Computed values

- 4H-SiC [P6_3mc, #186], P on the C site neighboring the F interstitial, 4H host, defect of charge 0 at the C site having 4 Si atoms between 1.88 and 1.90 Å away: r2SCAN (remark: such values missed their lab check; the frozen core may make Si's shifts 10 to 20% too large) initial-state Si 2p core-level binding energy shift relative to the pristine crystal for an atom 1.8 Å from the defect center 0.12 eV, ΔEB(Si 2p) relative to the perfect crystal (initial state, mean of 2 atoms 2.2 Å from the defect centre) 0.06 eV, ΔEB(Si 2p) relative to the perfect crystal (initial state, mean of 2 atoms 2.7 Å from the defect centre) 0.21 eV, initial-state Si 2p core-level binding energy shift relative to the pristine crystal for an atom 3.0 Å from the defect center 0.10 eV, initial-state Si 2p core-level binding energy shift relative to the pristine crystal for an atom 3.2 Å from the defect center -0.07 eV, initial-state Si 2p core-level binding energy shift relative to the pristine crystal for an atom 4.3 Å from the defect center -0.26 eV